Within hybrid DFT (HSE06), BiRaNa (P-62m) is found to have a calculated least direct gap of 0.48 eV. When Cs2S (Pnma) is measured, the formation enthalpy is -360 kJ/mol (298 K). Cs2S (Pnma) was studied in DFT (r2SCAN), where its formation energy equals -1.22 eV/atom. GdHBr (R-3m) was studied in r2SCAN+rVV10, where its formation energy equals -1.33 eV/atom. RhCo4H (I4/m) was studied in DFT (r2SCAN), where its magnetic moment equals 1.37 μB/atom. GdRhF6 (R-3) was studied in DFT (r2SCAN), where its largest atomic moment equals 6.84 μB, its magnetisation equals 0.68 T and its lead of parallel spins over the best other order equals 0.0 meV per magnetic atom. Within DFT (r2SCAN), ZnFeLiP2 (P-4m2) is found to have a magnetic moment of 0.00 μB/atom. Within DFT (r2SCAN), FeSn2S5 (C2221) is found to have a largest atomic moment of 3.21 μB, a magnetisation of 0.00 T and a lead of parallel spins over the best other order of -182 meV per magnetic atom. Lu2HgF8 (C2/m) was studied in hybrid DFT (HSE06), where its calculated least direct gap equals 5.36 eV, its calculated band gap with spin-orbit coupling equals 5.08 eV, its density equals 8.40 g/cm³ and its energy above competing phases equals 56 meV/atom. Within r2SCAN+rVV10, CuAgCs2F6 (Fm-3m) is found to have a volume of 15.9 Å³/atom. Within DFT (r2SCAN), Ni4LiAs2 (P4_2/mnm) is found to have a density of 7.13 g/cm³, an energy above competing phases of 9 meV/atom, a cohesive energy of 4.07 eV/atom and a states at Fermi level of 0.61 per eV per atom. When Rb2SiF6 (Fm-3m) is measured, the density is 3.332 g/cm³. Within r2SCAN+rVV10, Rb2SiF6 (Fm-3m) is found to have a density of 3.64 g/cm³, an energy above competing phases of -83 meV/atom and a cohesive energy of 4.77 eV/atom. Within DFT (r2SCAN), Re2LiN4 (Pnnm) is found to have a formation energy of -0.23 eV/atom. Within DFT (r2SCAN), Li4Si3O8 (P-4) is found to have a formation energy of -2.74 eV/atom. Within PBEsol+DMFT at 600 K, paramagnetic, CrAlO3 (R-3) (double counting: following, kelvin: 600) is found to have a gap of the paramagnet by DMFT of 2.7 eV, a paramagnet's largest lasting local moment along one axis by DMFT of 2.9 μB and a largest instantaneous local moment along one axis by DMFT of 3.07 μB. CrAsO4 (I41md) was studied in r2SCAN+U+rVV10, where its magnetic moment equals 0.00 μB/atom. AuPd2CaSb (P4/nmm) was studied in DFT (r2SCAN), where its volume equals 21.1 Å³/atom.